DFT results

compound; case; functional; remark; result
low-density non-crystalline InGaZnO4 (mass density 5.53 g/cm³); "In atom (bonded to 5 O; 3.90 Å from the defect) at an O vacancy (charge +2; the missing O was bonded to 2 In, 1 Ga and 1 Zn; nearest metals Ga at 2.0 Å, Zn at 2.0 Å, In at 2.2 Å, In at 2.7 Å and In at 2.8 Å)"; r2SCAN; "such values missed their lab check, which had only other elements; a learned potential made the glass"; "quadrupole coupling constant C_Q of ¹¹⁵In 277 MHz; EFG asymmetry parameter η 0.62"
alpha-quartz silica; Y substitutional on Si (YSi), charge 0, spin 1/2, about C1 symmetry, nucleus: Si with 4 O at 1.60 to 1.67 Å, 1.67 Å from the atom with the most spin; r2SCAN on HSE06 geometries; -; N↑ − N↓ in the atom's Voronoi cell -0.007 electrons